3C-silicon carbide (space group F-43m, #216), O_C–Va_Si complex, S = 3/2 defect in 3C, Q = +1, ~C_3v; HSE06 hybrid DFT (remark: a state with opposed spins is lower; not HSE06's ground state); total spin population on the C atoms 2.82 electrons; total spin population on the O atoms 0.02 electrons; total spin population on the Si atoms 0.16 electrons